DFT results

Crystal, System, Method, Remark, Result
F/Ru(0001), "1.7 F atoms/nm², most stable site", r2SCAN+rVV10 on rescaled rev-vdW-DF2 geometries, the same calculation in rev-vdW-DF2 missed its lab check on pure metals, "adsorption energy (F taken from gaseous HF minus ½ H2, negative if exothermic) -0.57 eV"
0.25 ML O(fcc)/Ir(111)-(2×2), "surface O atom (bonded to Ir, and to C of the adsorbate; 0.7 Å above the adsorbate-free surface's top heavy atom) beside intact adsorbed acetylacetone (enol), coverage 0.98 per nm²", PBEsol ΔSCF on r2SCAN+rVV10 geometries, "its lab check passed, but had no case like this; a bond of the surface opens", BE(O 1s) relative to the Fermi edge with single-line experimental calibration 530.29 eV
amorphous In-Zn oxide (In:Zn = 2:1), "O atom (bonded to 3 In; 3.79 Å from the defect) at interstitial H (charge -1; as a hydroxyl; nearest metals Zn at 2.3 Å, Zn at 2.5 Å, In at 2.7 Å, In at 2.9 Å and In at 2.9 Å)", HSE06 on r2SCAN geometries, "such values missed their lab check; a learned potential made the glass; it may ionize in a larger cell; metals trap two of the electrons, and in HSE06 such forms are almost never as stable as charge +1; includes a lasting rearrangement of the glass", ¹⁷O QCC (C_Q) 4.24 MHz
B at the coincidence interface of Rh(111) with β-Si3N4(0001), "one solute atom per 1.56 nm², matched at 25:3 surface cells, rotated by 30°, Si3N4 strained by 2% and 2%", RPBE, "the same calculation in r2SCAN missed its lab check; an idealized interface, with no sites tried inside the Si3N4; includes a transfer of charge that parted faces wouldn't have", "solute-induced change in the work of separation per solute atom in the Rice-Wang model, solute on the Si₃N₄ side after fracture (negative = embrittling) 0.93 eV"
the aqueous equilibrium [Sc(H2O)7]³⁺ + C2H4O7P2⁴⁻ ⇌ [Sc(C2H5O7P2)(OH)(H2O)3]⁻ + 3 H2O, "ligand, in any protonation state: 1-hydroxyethane-1,1-diphosphonate", ωB97M-V/SMD//B3LYP-D4 with no outer waters, this method missed its lab check; the method's mean absolute error on like measurements is 8.1 log units, lg K for complex formation at 25 °C 46.9; standard Gibbs free energy of reaction at 25 °C -267.4 kJ/mol
AlCl₃ adsorbate on a free graphene layer, "coverage 0.77 per nm², intact", r2SCAN+rVV10, -, "deformation energy of the surface 0.02 eV; adsorbate deformation energy 0.11 eV; interaction term of the adsorption energy, with adsorbate and surface in their deformed geometries -0.65 eV; nonlocal dispersion contribution to the adsorption energy -0.30 eV; ΔE_ZPE on adsorption 0.01 eV; highest harmonic vibrational frequency of the adsorbate 597 cm^-1"
"hydroxylated monoclinic HfO2(-111), with 2.3 terminal OH and 2.3 bridging OH per nm²", "N atom (in C8H25N4Sn; bonded to 2 C and Sn) of reacted Sn(NMe2)4 (turned into C8H25N4Sn (with H from the slab, on Hf and O)), coverage 0.76 per nm²", r2SCAN ΔSCF on r2SCAN+rVV10 geometries, not checked against measurements; other products may be lower, "N 1s core-level shift (CLS) referenced to N with 2 C and one Sn as bonded neighbors in the isolated Sn(NMe2)4 molecule -0.25 eV; initial-state term of the nitrogen 1s core-level shift (CLS), taking nitrogen bonded to 2 C and Sn in an isolated Sn[N(CH₃)₂]₄ molecule as zero 0.60 eV; final-state (screening) part of the N 1s shift (relative to N bonded to 2 C and Sn in gaseous Sn(NMe2)4) -0.85 eV"
the gas-phase dissociative electron attachment e⁻ + MoCl2Br → MoClBr⁻ + Cl, -, B2GP-PLYP-D3(BJ)//ωB97X-D3(BJ), not checked against measurements, thermodynamic threshold energy at 0 K 1.52 eV